We ran DFT-r2SCAN on La2Cu4ZnGe3 in P-4m2 and found that its real part ε_1 of the complex permittivity for 633 nm light is -0.65 and its absorptive part ε_2 of the complex permittivity for 633 nm light is 14. We ran DFT-r2SCAN on Sr3Au3Ge2 in Cmcm and found that its real part ε_1 of the complex permittivity for 633 nm light is -1.8 and its absorptive part ε_2 of the complex permittivity for 633 nm light is 17. When YSc2Pt in Immm is calculated with DFT-r2SCAN, the real part ε_1 of the complex permittivity for 633 nm light is -4.0 and the absorptive part ε_2 of the complex permittivity for 633 nm light is 16. We ran DFT-r2SCAN on ordered Ba0.5Ca0.5Mg5 in Pmmm and found that its real part ε_1 of the complex permittivity for 633 nm light is -18 and its absorptive part ε_2 of the complex permittivity for 633 nm light is 16. When Ti2Nb2Rh in I4/mmm is calculated with DFT-r2SCAN, the real part ε_1 of the complex permittivity for 633 nm light is -9.7 and the absorptive part ε_2 of the complex permittivity for 633 nm light is 26. When TbPdGa in Pnma is calculated with DFT-r2SCAN, the real part ε_1 of the complex permittivity for 633 nm light is -5.7 and the absorptive part ε_2 of the complex permittivity for 633 nm light is 13. When Ti2MoPt in Fm-3m is calculated with DFT-r2SCAN, the real part ε_1 of the complex permittivity for 633 nm light is 18 and the absorptive part ε_2 of the complex permittivity for 633 nm light is 34. When Pt3Au5 in Cmmm is calculated with DFT-r2SCAN, the real part ε_1 of the complex permittivity for 633 nm light is -8.8 and the absorptive part ε_2 of the complex permittivity for 633 nm light is 17. When PdPtSe4 in P2/m is calculated with r2SCAN+rVV10, the real part ε_1 of the complex permittivity for 633 nm light is 3.0 and the absorptive part ε_2 of the complex permittivity for 633 nm light is 26. We ran DFT-r2SCAN on Ni6CuAl in P4/mmm and found that its real part ε_1 of the complex permittivity for 633 nm light is -10 and its absorptive part ε_2 of the complex permittivity for 633 nm light is 20. When Ag3SnTe3 in R-3 is calculated with r2SCAN+rVV10, the real part ε_1 of the complex permittivity for 633 nm light is 15 and the absorptive part ε_2 of the complex permittivity for 633 nm light is 15. When Mn5Co in P4/mmm is calculated with DFT-r2SCAN, the real part ε_1 of the complex permittivity for 633 nm light is 3.0 and the absorptive part ε_2 of the complex permittivity for 633 nm light is 17. We ran DFT-r2SCAN on IrAuB in Fddd and found that its real part ε_1 of the complex permittivity for 633 nm light is 5.1 and its absorptive part ε_2 of the complex permittivity for 633 nm light is 23. We ran DFT-r2SCAN on Y6Si2AsSe3 in C2/m and found that its real part ε_1 of the complex permittivity for 633 nm light is 5.6 and its absorptive part ε_2 of the complex permittivity for 633 nm light is 9.1. When Mg3Co4Si4 in I-43m is calculated with DFT-r2SCAN, the real part ε_1 of the complex permittivity for 633 nm light is 8.8 and the absorptive part ε_2 of the complex permittivity for 633 nm light is 9.8. When NiPd3Zn12 in P4/mmm is calculated with DFT-r2SCAN, the real part ε_1 of the complex permittivity for 633 nm light is -5.7 and the absorptive part ε_2 of the complex permittivity for 633 nm light is 9.4. When Ti4ZnSnC2 in P-6m2 is calculated with DFT-r2SCAN, the real part ε_1 of the complex permittivity for 633 nm light is -1.2 and the absorptive part ε_2 of the complex permittivity for 633 nm light is 17. When FeCu5Ga2 in P4/mmm is calculated with DFT-r2SCAN, the real part ε_1 of the complex permittivity for 633 nm light is -12 and the absorptive part ε_2 of the complex permittivity for 633 nm light is 17. We ran DFT-r2SCAN on Ti4PN2 in Cmcm and found that its real part ε_1 of the complex permittivity for 633 nm light is -4.4 and its absorptive part ε_2 of the complex permittivity for 633 nm light is 23. We ran DFT-r2SCAN on MgMoFe4 in F-43m and found that its real part ε_1 of the complex permittivity for 633 nm light is 6.3 and its absorptive part ε_2 of the complex permittivity for 633 nm light is 24. We ran DFT-r2SCAN on Heusler CuAuZn2 in Fm-3m and found that its real part ε_1 of the complex permittivity for 633 nm light is -14 and its absorptive part ε_2 of the complex permittivity for 633 nm light is 1.9. When ZrPoS in P3m1 is calculated with r2SCAN+rVV10, the real part ε_1 of the complex permittivity for 633 nm light is 3.9 and the absorptive part ε_2 of the complex permittivity for 633 nm light is 6.6. When LaZn2Al5 in Immm is calculated with DFT-r2SCAN, the real part ε_1 of the complex permittivity for 633 nm light is -7.8 and the absorptive part ε_2 of the complex permittivity for 633 nm light is 30. When Zr3NbZn2 in P4/mmm is calculated with DFT-r2SCAN, the real part ε_1 of the complex permittivity for 633 nm light is 1.5 and the absorptive part ε_2 of the complex permittivity for 633 nm light is 19. When ScNi4B4 in P4_2/nmc is calculated with DFT-r2SCAN, the real part ε_1 of the complex permittivity for 633 nm light is -1.5 and the absorptive part ε_2 of the complex permittivity for 633 nm light is 23. When Y5Au2Si2 in Cmce is calculated with DFT-r2SCAN, the real part ε_1 of the complex permittivity for 633 nm light is -0.67 and the absorptive part ε_2 of the complex permittivity for 633 nm light is 14. We ran DFT-r2SCAN on CaPd4In in F-43m and found that its real part ε_1 of the complex permittivity for 633 nm light is -8.2 and its absorptive part ε_2 of the complex permittivity for 633 nm light is 19. We ran DFT-r2SCAN on Nd2CuO4-type La2PdO4 and found that its real part ε_1 of the complex permittivity for 633 nm light is 4.0 and its absorptive part ε_2 of the complex permittivity for 633 nm light is 1.0. When Sr2CaAg3Sn4 in P-4m2 is calculated with DFT-r2SCAN, the real part ε_1 of the complex permittivity for 633 nm light is -0.65 and the absorptive part ε_2 of the complex permittivity for 633 nm light is 16. We ran DFT-r2SCAN on NaBa3Si23 silicon clathrate and found that its real part ε_1 of the complex permittivity for 633 nm light is 6.4 and its absorptive part ε_2 of the complex permittivity for 633 nm light is 5.7. When BaNi2AsP in I4mm is calculated with DFT-r2SCAN, the real part ε_1 of the complex permittivity for 633 nm light is 0.86 and the absorptive part ε_2 of the complex permittivity for 633 nm light is 6.7. We ran DFT-r2SCAN on HfPdPtAl in F-43m and found that its real part ε_1 of the complex permittivity for 633 nm light is -2.6 and its absorptive part ε_2 of the complex permittivity for 633 nm light is 6.9.